Within DFT (r2SCAN), vacancy-mediated migration of potassium in Ni-Al compound Ni₂Al₃ (P3̄m1) (occupying the Al lattice site, associated with a missing Al atom) is found to have a local magnetic moment on K in the most stable configuration of 0 μB, a defect relaxation volume in the ground state of 2.3 Å^3, a closest K-Al contact in the lowest-energy structure of 3.28 Å and a closest K-Ni contact in the lowest-energy structure of 3.40 Å.